Calculated properties

With SevenNet-0 (machine-learned potential), we obtain for Y2MnFe3Ge4 in C222 an isotropic aggregate VS of 1.906 km/s and a θD^el of 249.2 K.
With MACE-MPA-0 (machine-learned potential), we obtain for Mn₂Li₃NaBr₄Cl₄ in Pm, #6 an isotropic aggregate VS of 1.796 km/s and a θD^el of 206.8 K.
Calculations on Mn4PSbAs2 in Cm with MACE-MPA-0 (machine-learned potential) yield an isotropic aggregate VS of 2.856 km/s and a θD^el of 375.9 K.
With GGA-PBEsol, we obtain for Ti2Al3Pt3 in Pmmn an isotropic aggregate VS of 2.641 km/s and a θD^el of 355.9 K.